Simulation summary

tetragonal Al2Au2Sr (space group P4/nmm, no. 129) was studied in GGA-PBEsol, where its theoretical VBM–CBM gap equals 0.00 eV.